{"formula": "orthorhombic tungstic oxide (WO3)", "sg": "Pbcm, no. 57", "case": "Zr_W center", "xc": "r²SCAN, against HSE06's band edges", "position of the defect's donor level below E_CBM [eV]": 1.68, "acceptor level above the VBM [eV]": 1.22, "deepest defect energy level (above the VBM or below the CBM, whichever is closer) [eV]": 1.22, "peak emission energy Eem of the defect [eV]": 0.91, "classical capture barrier height in the configuration coordinate diagram [eV]": 0.18}
{"formula": "Hf5O2N5", "sg": "C2/m", "xc": "r2SCAN", "modulus of rigidity (G) [GPa]": 144, "modulus of elasticity [GPa]": 364}